## GeTe (space group Pnma)
rev-vdW-DF2 results
D_calc: 6.216 g/cm³
avg. NN distance rNN: 2.987 angstrom
average bond length from Ge to its 3 closest atoms: 2.987 angstrom
expt.: GeTe (R3m): density = 6.19 g/cm³ (298 K)

## AuAgSn2 (space group P21/m)
vdW-DF3-opt2 results
average DOS within approximately ±0.2 eV of the Fermi level: 0.434 states/eV per atom

## monoclinic K2NbCl2Br4(001) (space group No. 12), d_slab = 5.9 Å
LDA results
remark: doubtful: it includes the strain energy of another functional's geometry
surface formation energy: 0.16 J/m^2

## monoclinic ordered Li2Si0.5Ge0.5S3 (space group No. 8)
r²SCAN results
theoretical energy gap: 1.69 eV

## trigonal Pd13Tl9 (space group No. 164), neutral Pd interstitial, simulation box of 44 atoms
r²SCAN results
maximum host-atom displacement: 0.388 angstrom

## monoclinic LuScTa2O8 (space group No. 5)
MACE-MPA-0 (machine-learned potential) results
mean atomic volume: 11.7 Å^3/atom

## monoclinic V4W5(010) (space group No. 12), d_slab = 6.5 Å
HSE03 results
average DOS within approximately ±0.2 eV of the Fermi level: 0.901 states/eV per atom

## In7N3P3As (space group Cm), Si substituting for P (site 1 of 3), 1 in 6
PET-OMAD-S (machine-learned potential) results
substitutional energy: 1.56 eV

## tetragonal CrRh6Sn (space group No. 123)
r²SCAN results
average DOS within approximately ±0.4 eV of the Fermi level: 0.866 states/eV per atom
spin polarization near the Fermi level: 20.50 %
highest spin moment of any atom: 2.337 μ_B

## monoclinic Ca2CuGe2(010) (space group No. 12), d_slab = 4.3 Å
HSE06 results
work function φ: 2.93 eV

## orthorhombic TaAs (space group No. 62)
r²SCAN results
mean atomic volume: 17.8 Å^3/atom

## Rb2CaBr4 (space group C2/m), (010) surface, 10.8 Å film
GGA-PBEsol results
ionisation energy: 5.89 eV

## monoclinic Hf3Rh2NiInAl2 (space group No. 8), neutral vacant Rh site, simulation box of 27 atoms
r²SCAN results
average DOS within approximately ±0.4 eV of the Fermi level: 0.483 states/eV per atom

## tetragonal ordered InAs0.5Sb0.5(110) (space group No. 122), d_slab = 13.4 Å
MS-B86bl results
remark: doubtful: it includes the strain energy of another functional's geometry
surface formation energy: 0.39 J/m^2

## Na2Li2PbSb2 (space group R-3m)
r²SCAN results
remark: doubtful
effective mass of electrons: 0.21 m₀

## tetragonal PdCuSn(001) (space group No. 139), d_slab = 20.3 Å
OFR2 results
work function φ: 4.45 eV

## PtCoO2 delafossite, Be substituting for Pt, 1 of 7 replaced
MS0 results
average DOS within approximately ±0.4 eV of the Fermi level: 0.101 states/eV per atom

## monoclinic CaYAgS3 (space group No. 11)
LDA results
remark: doubtful: it includes the strain energy of another functional's geometry
enthalpy of formation: -1.70 eV per atom

## W3GaAl3Ge2 (space group C2), In substituting for Al (next to 3 Ga, 2 Ge and 5 W), 1 in 9
r²SCAN results
a-axis lattice constant: 4.858 angstrom
unit cell dimension b: 8.416 angstrom
lattice constant c: 6.708 angstrom
average distance from the impurity site to the 10 nearest atoms: 2.803 angstrom
change in average atomic volume: 1.811 %

## orthorhombic ordered W0.75Mo0.25N(110) (space group No. 31), d_slab = 8.1 Å
HSE06 results
remark: doubtful: it includes the strain energy of another functional's geometry
surface formation energy: 1.60 J/m^2

## SrMgGa4 (space group P-6m2), (11-20) surface, 6.6 Å film
GGA-PBEsol results
average DOS within approximately ±0.2 eV of the Fermi level: 0.406 states/eV per atom

## monoclinic SrTiVO5 (space group No. 15)
HSE06 results
average DOS within approximately ±0.4 eV of the Fermi level: 0.000 states/eV per atom
highest spin moment of any atom: 0.771 μ_B

## orthorhombic Fe5Ir(100) (space group No. 65), d_slab = 4.0 Å
r²SCAN results
net spin moment: 2.56 μB/atom

## hexagonal V2Fe3Ge (space group No. 194), neutral vacant vanadium site, 36-atom supercell, referenced to the pure elements
r²SCAN results
remark: doubtful
E_f: 2.24 eV

## Cu5Zn2Al, (100) surface slab, ~7 Å thick ({110} of the parent tetragonal lattice), outermost Al replaced by Ga
GGA-PBEsol results
remark: doubtful
average DOS within approximately ±0.2 eV of the Fermi level: 0.381 states/eV per atom

## tetragonal LaPd7As2(100) (space group No. 139), d_slab = 8.3 Å
N12 results
theoretical energy gap: 0.00 eV

## tetragonal Rh6CoNiAl8 (space group No. 139)
HSE06 results
theoretical energy gap: 0.00 eV

## monoclinic ordered BeZnTe1.5S0.5 (space group No. 8)
PET-MAD-S 1.6 (machine-learned potential) results
modulus of rigidity (Hill average): 31.48 GPa
aggregate Young's modulus Y (VRH): 79.44 GPa
maximum zone-centre vibrational frequency of the computational cell: 486.6 cm^-1
mixing energy relative to BeZnTe2 and BeZnS2 in the R3m structure: 83.89 meV per atom
Poisson's ratio (Hill): 0.262
isotropic aggregate VP: 4.411 km/s

## rhombohedral Ge2Te3(11-20) (space group No. 166), d_slab = 6.1 Å
mBEEF results
work function φ: 5.15 eV

## TaSi6C7 (space group R3m), Ge substituting for C (site 7 of 7), 14.3% Ge
r²SCAN results
a-axis lattice constant: 3.168 angstrom
lattice constant c: 57.89 angstrom
average distance from the impurity site to the 4 nearest atoms: 2.328 angstrom
change in average atomic volume: 9.993 %

## tetragonal ordered SrZr0.5Ti0.5O3 (space group No. 87), neutral vacant Sr site, simulation box of 30 atoms
GGA-PBEsol results
remark: doubtful: the moment doesn't fit the electron count, so bands are partly filled on this k-mesh
net μ_spin per cell: 1.824 μ_B
highest spin moment of any atom: 0.131 μ_B

## monoclinic HfZrVS6 (space group No. 8)
r2SCAN+D3(BJ)-ATM results
average DOS within approximately ±0.2 eV of the Fermi level: 0.139 states/eV per atom
spin polarization near the Fermi level: 89.78 %
highest spin moment of any atom: 1.094 μ_B